DFT results

[DFT (r2SCAN)] H diffusion along the Σ19 (116)[1-10] symmetric tilt grain boundary in bcc Mo (remark: this method missed its lab check): segregation energy from its most stable site in bulk Mo (negative if bound) = -0.97 eV
[DFT-PBEsol] Cl diffusion along the coincidence interface of Mo(001) with TiN(001), 8:9 heterointerface supercell, azimuthal angle 45°, misfit strain of -0.7% and -0.7% accommodated in TiN (remark: the same calculation in r2SCAN missed its lab check; an idealized interface): segregation energy from its most stable site in bulk Mo (negative if bound) = -2.79 eV